First-principles data

Cu4Al2InBS8 (space group C2) (+1% biaxial strain in the (001) plane) was studied in PBEsol, where its hole mass (harmonic mean over directions) equals 0.747 m_e, its energy relative to the unstrained cell equals 1.615 meV/atom and its mean in-plane stress, positive in tension equals 1.578 GPa.
monoclinic Se₃Te₂ (space group Cc) (+2.4% (001) biaxial strain) was studied in r2SCAN+D3(BJ), where its hole mass (harmonic mean over directions) equals 0.821 m_e.
Within PBEsol, PbCd4Se5 (space group R3m) is found to have a hole mass (harmonic mean over directions) of 0.788 m_e.
Within PBEsol, monoclinic barium molybdenum oxide (Ba₃MoO₆) (space group C2/m) is found to have a hole mass (harmonic mean over directions) of 1.798 m_e.